DFT results

compound	space group	theory	lowest zone-center optical phonon frequency (negative if imaginary) [1/cm]
AuCuSn2	P-3m1	PET-OMAD-S (machine-learned potential)	34.96
MgLa2ZrO6	P21/c	MACE-MPA-0 (machine-learned potential)	79.05